Simulation summary

At the a collision-limit estimate on ωB97M-V//PBE0-D3(BJ) level, the gas-phase reaction Ru(PhEt)(cod) → Ru(PhEt) + cod (PhEt: ethylbenzene, cod: 1,5-cyclooctadiene) (remark: not checked against measurements; unsure, as CCSD(T) disagrees) shows an upper bound on log10(k∞/s⁻¹) at 200 °C of -16.8, an upper bound on log10(k∞/s⁻¹) at 300 °C of -10.1 and an upper bound on log10(k∞/s⁻¹) at 400 °C of -5.4.

At the RPBE//r2SCAN+rVV10 level, the reaction O-H* + CoCp2 → O-Co(C5H5)* + CpH (first ligand exchange) on silanol-terminated SiO2(101) in the α-cristobalite structure, αOH = 4.9 OH/nm² (single silanols only) (surface supercell of 1.63 nm²) (remark: not checked against measurements) shows an adsorption energy before reaction, E(adsorbed) − E(separated) of 0.27 eV and an energy of the adsorbed products relative to the separated reactants, before desorption of 0.82 eV.

At the rev-vdW-DF2 level, an antiparallel bilayer of PtS2 on GaS in AbbA BaC stacking (sites lettered from the bottom, anions in capitals, strained to a common lattice) (remark: not checked against measurements) shows a valence-band maximum (VBM) vs. vacuum above the slab of -6.244 eV and a conduction-band minimum (CBM) measured from the upper-surface vacuum level of -4.817 eV.

At the r2SCAN+rVV10 level, an individual Cu adatom on the (110) face of copper (remark: this method missed its lab check on metal adatoms) shows an energy change on adsorbing an isolated atom on the surface (negative if bound) of -3.739 eV.